First-principles data

AlCl₃ precursor or reactant on a dried a-SiO₂ film surface with strained, exposed Si and 1.4 free OH/nm², associative (non-dissociative) adsorption at 0.69 nm⁻² / r2SCAN+rVV10 (remark: one small patch, and a learned potential made the glass; the surface is metastable, as it has a lower form; at best metastable, as a reacted form is lower in r2SCAN+rVV10) / net Bader charge on the adsorbate 0.01 e / vacuum level shift on adsorption 0.41 eV
clean Si0.25Ge0.75(001)-2×1, band of the Si-Si stretch of SiH3 bonded to Si (mixed with the motion of the slab's own bonds; one mode per cell) at the reacting site after the step SiH4(g) → SiH3* + H* (at the two atoms of one dimer (bare Si and bare Si)), simulation cell of 2.5 nm² / GGA-PBEsol (remark: not checked against measurements; the product may have lower forms) / infrared intensity (per cell, field normal to the surface) 0.4 km/mol